{"compound": "Zn₂ScPd₂", "space_group": "C2/m", "method": "r2SCAN meta-GGA", "average of the 14 shortest interatomic distances from the Zn site [Å]": 2.972}